SOGGA predicts that Ga2AlBN4 (P-42m) (remark: without LO-TO splitting) has a highest zone-center phonon frequency of 753 cm-1. DFT (PBEsol) gives Mg4ZnO5 (R-3m) (at 12 GPa) (remark: without LO-TO splitting) a highest zone-center phonon frequency of 715 cm-1.